DFT results

SrAl2As2 (P63/mmc), elements: Al and As
functional: DFT (r2SCAN)
energy of the cheapest swap of Al and As: 3.70 eV